1. PtScF6 [No. 2]: r2SCAN meta-GGA G 20.2 GPa, modulus of elasticity in tension 47.5 GPa, negative ratio of transverse to axial strain 0.17, volumetric mass density 5.31 g/cm3, bulk modulus 20.2 GPa, A^U 6.6
2. Y2InS [No. 166]: r2SCAN+rVV10 G 39.7 GPa, modulus of elasticity in tension 101 GPa, negative ratio of transverse to axial strain 0.28, volumetric mass density 5.44 g/cm3, bulk modulus 74.8 GPa, A^U 2.5
3. Ag3Sc3ZrS8 [No. 166]: r2SCAN meta-GGA G 14.1 GPa, modulus of elasticity in tension 39.4 GPa, negative ratio of transverse to axial strain 0.40, volumetric mass density 4.33 g/cm3, bulk modulus 64.1 GPa, A^U 24
4. Mg2Zn2Al [No. 127]: r2SCAN meta-GGA G 30.9 GPa, modulus of elasticity in tension 79.4 GPa, negative ratio of transverse to axial strain 0.29, volumetric mass density 3.79 g/cm3, bulk modulus 61.2 GPa, A^U 0.09
5. CrH2P3O10 [No. 14]: r2SCAN+U G 31.0 GPa, modulus of elasticity in tension 72.9 GPa, negative ratio of transverse to axial strain 0.18, volumetric mass density 2.78 g/cm3, bulk modulus 34.6 GPa, A^U 0.91
6. AgFeV2O7 [P-1]: r2SCAN+U G 36.5 GPa, modulus of elasticity in tension 96.5 GPa, negative ratio of transverse to axial strain 0.32, volumetric mass density 4.42 g/cm3, bulk modulus 86.8 GPa, A^U 1.0
7. PtRhO2 [R-3m]: r2SCAN meta-GGA G 71.0 GPa, modulus of elasticity in tension 193 GPa, negative ratio of transverse to axial strain 0.36, volumetric mass density 11.5 g/cm3, bulk modulus 211 GPa, A^U 0.98
8. Ca2IrPdSn4 [No. 38]: r2SCAN meta-GGA G 34.3 GPa, modulus of elasticity in tension 88.8 GPa, negative ratio of transverse to axial strain 0.29, volumetric mass density 7.81 g/cm3, bulk modulus 69.7 GPa, A^U 1.1